Calculated properties

formula	symmetry	functional	computed band gap [eV]
sodium tellurate(IV) (Na₂TeO₃)	P3̄	PBEsol	3.3